DFT results

Hf2PtSe3STe2 (space group Cm) by r²SCAN+D3(BJ) -> wavenumber of the lowest-lying optical phonon at the Brillouin zone centre (negative if imaginary) 44.46 cm^-1
HgZn5S3Se3 (space group P3m1) by PET-OMat-S+D3(BJ) (machine-learned potential) -> wavenumber of the lowest-lying optical phonon at the Brillouin zone centre (negative if imaginary) 25.42 cm^-1
SrZnO2 (space group R-3m), at 6 GPa by HSE06 hybrid DFT -> wavenumber of the lowest-lying optical phonon at the Brillouin zone centre (negative if imaginary) 115.0 cm^-1
Ga6NP5 (space group Pmm2) by r2SCAN meta-GGA -> wavenumber of the lowest-lying optical phonon at the Brillouin zone centre (negative if imaginary) 75.29 cm^-1, average lattice thermal conductivity at 300 K 25.23 W/(m K), average lattice thermal conductivity of the isotopically pure crystal at 300 K 26.04 W/(m K)
MnSiO3 (space group R-3) by HISS -> wavenumber of the lowest-lying optical phonon at the Brillouin zone centre (negative if imaginary) 181.8 cm^-1
MgRuSn2O6 (space group C2/m) by DFT (PBEsol) -> wavenumber of the lowest-lying optical phonon at the Brillouin zone centre (negative if imaginary) -69.31 cm^-1
Sn3SSe2Te3 (space group P3m1), on the lattice of Pt3SSe2Te3 by r²SCAN+rVV10 -> wavenumber of the lowest-lying optical phonon at the Brillouin zone centre (negative if imaginary) 42.33 cm^-1
Al3BPAsSb2 (space group Amm2) by DFT (PBEsol) (remark: doubtful) -> wavenumber of the lowest-lying optical phonon at the Brillouin zone centre (negative if imaginary) 46.20 cm^-1
PdCu4 (space group I4/m), +1.5% [001] uniaxial strain by DFT (PBEsol) -> wavenumber of the lowest-lying optical phonon at the Brillouin zone centre (negative if imaginary) 149.2 cm^-1
Zn2TiO4 (space group Imma) by HSE06 hybrid DFT -> wavenumber of the lowest-lying optical phonon at the Brillouin zone centre (negative if imaginary) -27.83 cm^-1
PtIr2Cu (space group P4/mmm) by PET-OMat-S (machine-learned potential) -> wavenumber of the lowest-lying optical phonon at the Brillouin zone centre (negative if imaginary) 90.40 cm^-1
SnZnSe2 (space group Pmmn) by rVV10 -> wavenumber of the lowest-lying optical phonon at the Brillouin zone centre (negative if imaginary) 13.21 cm^-1, R(589 nm) 48.96 %, refractive index at 589 nm 3.977, refractive index at 193 nm 1.461, imaginary part of the refractive index at 193 nm 1.794
MgHfZnGa (space group Pmmm), +2.25% (010) biaxial strain by HSE06 hybrid DFT -> wavenumber of the lowest-lying optical phonon at the Brillouin zone centre (negative if imaginary) 117.0 cm^-1
LaIr2 (space group Fd-3m) by r2SCAN meta-GGA -> wavenumber of the lowest-lying optical phonon at the Brillouin zone centre (negative if imaginary) 58.61 cm^-1
HfTaIn4 (space group P4/mmm), +1% biaxial strain in the (001) plane by DFT (PBEsol) -> wavenumber of the lowest-lying optical phonon at the Brillouin zone centre (negative if imaginary) 61.95 cm^-1
L21 MnCo2Si by BLYP -> wavenumber of the lowest-lying optical phonon at the Brillouin zone centre (negative if imaginary) 229.8 cm^-1